DFT results

Within rev-vdW-DF2, a 4-atom In cluster on monolayer 1T-HfS2 (unreacted with the surface) (remark: the same calculation in r2SCAN+rVV10 missed its lab check; a larger cell may hold a lower, longer shape) is found to have an E(heaped or upright) − E(flat-lying) of 0.98 eV.
Ti(0001)-supported Mn4 cluster (no reaction with the surface) was studied in RPBE (remark: the same calculation in r2SCAN+rVV10 missed its lab check; rests on an intact structure that is metastable against reacting with the surface; the slab's magnetism may be an artefact; its magnetic state differs between methods), where its E(heaped or upright) − E(flat-lying) equals 1.16 eV.
a supported Nb_6 cluster on hydroxylated α-Al₂O₃(0001) at a bridging-OH density of 15.3 nm⁻² (no reaction with the surface) was studied in r2SCAN+rVV10 (remark: this method missed its lab check; may include a change of the surface itself; rests on an intact structure that is metastable against reacting with the surface; the program warned about an electronic state; the flat form isn't level), where its E(heaped or upright) − E(flat-lying) equals -2.20 eV.
Nb_6 on low-temperature (α) cristobalite SiO₂(101), 4.9 F·nm⁻² (no reaction with the surface) was studied in rev-vdW-DF2 (remark: the same calculation in r2SCAN+rVV10 missed its lab check; may include a change of the surface itself; rests on an intact structure that is metastable against reacting with the surface), where its E(heaped or upright) − E(flat-lying) equals -3.24 eV.
Co(0001)-supported Re4 cluster (no reaction with the surface) was studied in RPBE (remark: the same calculation in r2SCAN+rVV10 missed its lab check), where its E(heaped or upright) − E(flat-lying) equals 1.64 eV.
a 4-atom Zn cluster on the β-Si₃N₄(10-10) surface terminated by 4.5 NH₂ and 4.5 NH per nm² (no reaction with the surface) was studied in r2SCAN+rVV10 (remark: this method missed its lab check; may include a change of the surface itself), where its E(heaped or upright) − E(flat-lying) equals -0.66 eV.
Within HSE06+D3(BJ)//r2SCAN+rVV10, the GaN(10-10)-supported Fe_4 cluster (bare support) (no reaction with the surface) (remark: the same calculation in r2SCAN+rVV10 missed its lab check; rests on an intact structure that is metastable against reacting with the surface; the flat form isn't level) is found to have an E(heaped or upright) − E(flat-lying) of 0.92 eV.
a 5-atom Nb cluster on hydroxylated monoclinic HfO2(-111), with 2.3 terminal OH and 2.3 bridging OH per nm² (unreacted with the surface) was studied in r2SCAN+rVV10 (remark: this method missed its lab check; rests on an intact structure that is metastable against reacting with the surface; the flat form isn't level), where its E(heaped or upright) − E(flat-lying) equals -1.23 eV.
Within r2SCAN+rVV10, Ir(111)-supported Sn4 cluster (no reaction with the surface) (remark: this method missed its lab check) is found to have an E(heaped or upright) − E(flat-lying) of 2.08 eV.
a 5-atom Mo cluster on bare monoclinic WO3(001) (unreacted with the surface) was studied in DFT (PBEsol) (remark: the same calculation in r2SCAN+rVV10 missed its lab check; the flat form isn't level), where its E(heaped or upright) − E(flat-lying) equals -1.00 eV.
Within DFT (PBEsol), a cluster of 2 indium atoms on the bare (001) face of C54 TiSi₂ (no reaction with the surface) (remark: the same calculation in r2SCAN+rVV10 missed its lab check; rests on an intact structure that is metastable against reacting with the surface; the thin slab distorts; the surface is metastable, as it has a lower form) is found to have an E(heaped or upright) − E(flat-lying) of 1.83 eV.
Within r2SCAN+rVV10, an adsorbed bismuth cluster of 2 atoms on single-layer MoTe₂ (no reaction with the surface) (remark: this method missed its lab check) is found to have an E(heaped or upright) − E(flat-lying) of 0.10 eV.
Within r2SCAN+rVV10, a 4-atom manganese cluster adsorbed on θ-TaN(0001) whose next N sites are all filled by NH (no reaction with the surface) (remark: this method missed its lab check; rests on an intact structure that is metastable against reacting with the surface; the program warned about an electronic state; the slab's magnetism may be an artefact; an idealized termination) is found to have an E(heaped or upright) − E(flat-lying) of 1.17 eV.
Within DFT (PBEsol), the ZrN(100)-supported Zn_5 cluster (bare support) (no reaction with the surface) (remark: the same calculation in r2SCAN+rVV10 missed its lab check; a larger cell may hold a lower, longer shape) is found to have an E(heaped or upright) − E(flat-lying) of 0.23 eV.
the RuAl(110)-supported Al_5 cluster (bare support) (no reaction with the surface) was studied in DFT (PBEsol) (remark: the same calculation in r2SCAN+rVV10 missed its lab check; a larger cell may hold a lower, longer shape), where its E(heaped or upright) − E(flat-lying) equals 1.20 eV.
the MgO(100)-supported Re_6 cluster (bare support) (no reaction with the surface) was studied in DFT (PBEsol) (remark: the same calculation in r2SCAN+rVV10 missed its lab check), where its E(heaped or upright) − E(flat-lying) equals -3.40 eV.
Within DFT (PBEsol), a cluster of 6 Zn atoms on adsorbate-free tetragonal W₂N(001) isostructural with β-Mo₂N (no reaction with the surface) (remark: the same calculation in r2SCAN+rVV10 missed its lab check; the surface is metastable, as it has a lower form) is found to have an E(heaped or upright) − E(flat-lying) of 1.06 eV.
Within r2SCAN+rVV10, Re_5 on 2D hexagonal BN (monolayer) (no reaction with the surface) (remark: this method missed its lab check; the flat form may be barely stable, or a saddle) is found to have an E(heaped or upright) − E(flat-lying) of -2.58 eV.
a 2-atom Re cluster on bare GaAs(110) (unreacted with the surface) was studied in rev-vdW-DF2 (remark: the same calculation in r2SCAN+rVV10 missed its lab check; may include a change of the surface itself; an atom lies within the surface; rests on an intact structure that is metastable against reacting with the surface; the flat form isn't level), where its E(heaped or upright) − E(flat-lying) equals 0.52 eV.
Within DFT (PBEsol), Pt(111)-supported Sn3 cluster (no reaction with the surface) (remark: the same calculation in r2SCAN+rVV10 missed its lab check) is found to have an E(heaped or upright) − E(flat-lying) of 2.73 eV.
Within r2SCAN+rVV10, Mo(110)-supported Zn4 cluster (no reaction with the surface) (remark: this method missed its lab check) is found to have an E(heaped or upright) − E(flat-lying) of 1.18 eV.
Within RPBE, Rh(111)-supported Pt3 cluster (no reaction with the surface) (remark: the same calculation in r2SCAN+rVV10 missed its lab check) is found to have an E(heaped or upright) − E(flat-lying) of 1.28 eV.
Within DFT (PBEsol), Cu(100)-supported Mn6 cluster (no reaction with the surface) (remark: the same calculation in r2SCAN+rVV10 missed its lab check; a larger cell may hold a lower, longer shape) is found to have an E(heaped or upright) − E(flat-lying) of 0.75 eV.
a 3-atom tin nucleus on clean WC(0001) (W-terminated) (no reaction with the surface) was studied in RPBE (remark: the same calculation in r2SCAN+rVV10 missed its lab check), where its E(heaped or upright) − E(flat-lying) equals 1.99 eV.
the clean m-ZrO₂(-111) surface with an adsorbed Ir_5 cluster (no reaction with the surface) was studied in DFT (PBEsol) (remark: the same calculation in r2SCAN+rVV10 missed its lab check; the flat form isn't level), where its E(heaped or upright) − E(flat-lying) equals -0.88 eV.
Ag(111)-supported Zn4 cluster (no reaction with the surface) was studied in DFT (PBEsol) (remark: the same calculation in r2SCAN+rVV10 missed its lab check), where its E(heaped or upright) − E(flat-lying) equals 0.34 eV.
a 6-atom Al cluster on monolayer MoSe2 (unreacted with the surface) was studied in rev-vdW-DF2 (remark: the same calculation in r2SCAN+rVV10 missed its lab check), where its E(heaped or upright) − E(flat-lying) equals -0.74 eV.
Within r2SCAN+rVV10, a 4-atom Mn cluster on TiN(111), with a full layer of F in the places of the next N (unreacted with the surface) (remark: this method missed its lab check; rests on an intact structure that is metastable against reacting with the surface; the program warned about an electronic state; an idealized termination) is found to have an E(heaped or upright) − E(flat-lying) of -0.54 eV.
Mg_4 cluster on Ru(0001) fully covered with H occupying the fcc hollow sites (no reaction with the surface) was studied in RPBE (remark: the same calculation in r2SCAN+rVV10 missed its lab check), where its E(heaped or upright) − E(flat-lying) equals 0.72 eV.
Within r2SCAN+rVV10, a 6-atom Re cluster on monolayer WS2 (unreacted with the surface) (remark: this method missed its lab check) is found to have an E(heaped or upright) − E(flat-lying) of -2.94 eV.
the TiC(100)-supported Zn_2 cluster (bare support) (no reaction with the surface) was studied in DFT (PBEsol) (remark: the same calculation in r2SCAN+rVV10 missed its lab check), where its E(heaped or upright) − E(flat-lying) equals 0.77 eV.
Within r2SCAN+rVV10, the AlN(10-10)-supported Fe_5 cluster (bare support) (no reaction with the surface) (remark: this method missed its lab check) is found to have an E(heaped or upright) − E(flat-lying) of 0.77 eV.